Calculated properties

With r2SCAN+rVV10//rev-vdW-DF2, we obtain for Mo(CH2CHCH)* → Mo* + CH2CHCH* on the Mo(110) surface (remark: this method puts whole depositions too far uphill) a reaction energy E_rxn, non-interacting separate adsorbates of -0.26 eV.
Calculations on the reaction Ni(cyclo[CCHCHCHCH])* → Ni* + cyclo[CCHCHCHCH]* on Ni/Si-terminated NiSi(111) with r2SCAN+rVV10//rev-vdW-DF2 (remark: this method puts whole depositions too far uphill) yield a reaction energy E_rxn, non-interacting separate adsorbates of 0.24 eV.